Simulation summary

AcHf2N3 (space group P-3m1), neutral N vacancy, N-rich; r2SCAN meta-GGA; defect formation enthalpy ΔHf 3.91 eV
tetragonal Mg1 Se4 Zn3 (space group I-42m, No. 121), v_Se^×, selenium chemical potential at its upper limit; r²SCANh; defect formation enthalpy ΔHf 4.10 eV
orthorhombic O11 Zr6 (space group Pmm2, No. 25), v_O^×, oxygen chemical potential at its upper limit; r2SCAN meta-GGA; defect formation enthalpy ΔHf 5.74 eV
Zn2SiSe4 (space group I-42m), neutral Se vacancy, Se-rich; HSE06 hybrid DFT; defect formation enthalpy ΔHf 2.74 eV